Computed values

[r2SCAN+rVV10] one-monolayer-thick SnS nanosheet adopting the SnS structure type, at +4% strain along the zigzag axis with the other axis held, in a form with no polar shift, on the polar form's lattice (remark: not checked against measurements): energy relative to the polar form = 132.31 meV per 4-atom cell
[DFT (PBEsol)] monolayer GeSe in the SnS structure, εxx = εyy = -4%, non-polar configuration with a and b of the polar phase (remark: not checked against measurements): energy relative to the polar form = 1.83 meV per 4-atom cell